{"formula": "AcBr₃(101̄0)/FeSi₂(010) interface", "xc": "r²SCAN+rVV10", "work of separation [J/m²]": 0.37, "shortest distance across [Å]": 2.59, "interface dipole [eV]": 0.02}